Computed values

monoclinic zinc tetraphosphide (P21/c) was studied in r²SCAN, where its first-stage gravimetric zinc release capacity equals 34.5 %.